RPBE on rescaled r2SCAN geometries gives Cl bound to the Ta vacancy in tantalum(III) nitride (P-62m) (energetically most favorable Ta site, Cl adjacent to 1 Ta and 6 N) (remark: not checked against measurements; the small cell strains the interstitial, raising its energy; includes the vacancy's move to another kind of site) a binding energy E_b between the vacancy and the Cl interstitial (zero-point vibrations omitted, positive if binding is favourable) of 3.35 eV and a vacancy trap binding energy for the chlorine interstitial (attraction positive, r2SCAN ZPVE included) of 3.37 eV.
scalar-relativistic MP2 gives the isolated neutral V–La diatomic system (lowest-energy electronic solution found, vs. two non-interacting atoms) (remark: not checked against measurements; far from CCSD(T), as second order isn't enough) an interaction energy at a separation of 1.4 Å of 21.71 eV, an interaction energy at a separation of 1.5 Å of 11.50 eV and an interaction energy at a separation of 1.6 Å of 4.803 eV.